Calculated properties

According to DFT-PBEsol, S diffusion along the coincidence interface of Ru(0001) with Ti-terminated TiN(111) (matched at 16:13 surface cells, rotated by 13.9°, TiN strained by 0.3% and 0.3%) (remark: the same calculation in r2SCAN missed its lab check; an idealized interface) has an E_segr vs the solute in its ground-state site in bulk Ru (<0 = bound) of -1.88 eV.